First-principles data

r2SCAN meta-GGA run on (0001) beta-molybdenum disilicide surface [P6_222, No. 180], d_slab = 6.6 Å finished: work function Φ = 4.12 eV; vs lab value: MoSi2 (I4/mmm): work function 4.73 eV
PET-OMat-S+D3(BJ) (machine-learned potential) run on Ga8Se7S [P3m1, No. 156] finished: Hill-averaged shear modulus GH = 18.37 GPa, polycrystalline Young's modulus (Hill) = 46.04 GPa, stiffness matrix element C11 = 92.75 GPa, stiffness matrix element C12 = 26.81 GPa, stiffness matrix element C13 = 9.46 GPa, stiffness matrix element C33 = 37.12 GPa